Simulation summary

DFT-PBE run on V2TaTiC4 (#13), +1.5% biaxial strain parallel to (100), zero out-of-plane strain finished: density of states within about 0.4 eV of the Fermi energy = 0.451 states/eV per atom, mean in-plane stress σ_∥ (positive = tensile) = 9.930 GPa